Within LDA, the BaAgSi(11-20) surface (No. 194) (8.7 Å film) is found to have an electronic DOS in a window of about ±0.2 eV centered on the Fermi energy of 0.943 states/eV per atom.